Simulation summary

We ran MVS on L12 NbRu<sub>3</sub> and found that its near-Fermi-level density of states (DOS, window half-width ≈ 0.4 eV) is 1.069 states/eV per atom. We ran TM on a Pd<sub>Rh</sub> center in Al<sub>2</sub>Cu<sub>2</sub>Hf<sub>2</sub>NiRh (space group P-4m2) (site fraction 1/4) and found that its near-Fermi-level density of states (DOS, window half-width ≈ 0.4 eV) is 0.488 states/eV per atom. When NbS<sub>2</sub> (niobium disulfide) (space group Cmcm) is calculated with rVV10, the near-Fermi-level density of states (DOS, window half-width ≈ 0.4 eV) is 0.732 states/eV per atom. We ran r2SCAN on Sc3Pd2In4 (space group P3) and found that its near-Fermi-level density of states (DOS, window half-width ≈ 0.4 eV) is 0.388 states/eV per atom.